According to DFT (PBE), NiPt2Sb3Zn3 [P3m1] has a total magnetic moment per atom of 0.00 μ_B/atom.
At the r2SCAN+rVV10 level, pyrite-type nickel diselenide shows a total magnetic moment per atom of 0.00 μ_B/atom.
According to DFT (r2SCAN), Bi2LaO6Sb [P21] has a total magnetic moment per atom of 0.00 μ_B/atom.
At the DFT (r2SCAN) level, AgLi5O3 [P21/m] shows a total magnetic moment per atom of 0.00 μ_B/atom.
At the DFT (r2SCAN) level, NaLaTi2O6 (sodium lanthanum titanate) [Cmcm] shows a total magnetic moment per atom of 0.00 μ_B/atom.
At the DFT (r2SCAN) level, GaIrSr [P4/nmm] shows a total magnetic moment per atom of 0.00 μ_B/atom.
According to DFT (r2SCAN), B4Ir3Li [P63/m] has a total magnetic moment per atom of 0.00 μ_B/atom.
At the HSE06+D3 level, PbO2 [P42/nmc] shows a total magnetic moment per atom of 0.00 μ_B/atom.